Calculated properties

Q: What does r2SCAN give for Ag_{Fe} in L12 PtFe3 in Pm-3m, No. 221 (1/24 substitution) (remark: doubtful: the cells may differ in a second way, such as a distortion that only some of them made, so their differences needn't come from the stated change)?
A: The electronic density of states near the Fermi level (within about 0.4 eV) is 0.751 states/eV per atom, the spin polarization ratio near the Fermi energy is -72.05 %, the total magnetization of the cell is 71.73 μB and the highest spin magnetic moment among all atomic sites is 3.216 μB.

Q: What does HSE03 give for Cl_{Se} (next to 2 Ir and 1 Ni) in NiIrSe4 in C2/m, No. 12 (1/24 substitution)?
A: The electronic density of states near the Fermi level (within about 0.4 eV) is 0.303 states/eV per atom.

Q: What does HSE06 give for Cr substituting for Ge in Ni2Ge in P63/mmc (25% Cr) (remark: doubtful: the cells may be in different spin or electronic states, so their differences needn't come from the stated change)?
A: The electronic density of states near the Fermi level (within about 0.4 eV) is 0.411 states/eV per atom and the total magnetization of the cell is 5.127 μB.

Q: What does PBEsol give for the (11-20) surface of Ni2Au3CuSn6 in P-31m (10.7 Å film) (remark: doubtful)?
A: The electronic density of states near the Fermi level (within about 0.2 eV) is 0.522 states/eV per atom.

Task: estimate the WC result for InAuCa (100) in Pnma, No. 62 (film thickness 3.6 Å) (remark: doubtful: it includes the strain energy of another functional's geometry).
Answer: γ_surf 0.99 J/m2

Q: What does HSE06 give for Pt8SeS7 in P1?
A: The E_f is -0.57 eV per atom.

Task: estimate the PBEsol result for ZnHg2S3 (100) in Cmc2_1, No. 36 (film thickness 12.1 Å).
Answer: valence band maximum below the vacuum level 5.75 eV

Task: estimate the HSE06+D3(BJ) result for a two-dimensional crystal of InSb3S6 in P2_1/m, No. 11 (2-layer slab) (remark: doubtful: the cells may differ in a second way, such as a distortion that only some of them made, so their differences needn't come from the stated change).
Answer: electron affinity χ 4.40 eV

Task: estimate the HSE06 result for Heusler GaCu2Sc (110) (film thickness 10.8 Å) (remark: doubtful: it includes the strain energy of another functional's geometry).
Answer: γ_surf 1.53 J/m2

Q: What does r2SCAN give for V_{Ca}× in Pd2Ca2Sr in P4/mbm, No. 127 (relative to the pure elements, supercell of 30 atoms)?
A: The formation energy E_f is 2.21 eV.

Task: estimate the r2SCAN result for CdZn2Te3 (100) in Cmc2_1, No. 36 (film thickness 13.1 Å).
Answer: electron affinity χ 3.44 eV

Q: What does HSE12 give for V_{Zn}× (site 1 of 4) in ordered Sr0.25Ca0.75Zn2 in P3m1, No. 156 (cell size N_atoms = 36)?
A: The electronic density of states near the Fermi level (within about 0.4 eV) is 0.378 states/eV per atom.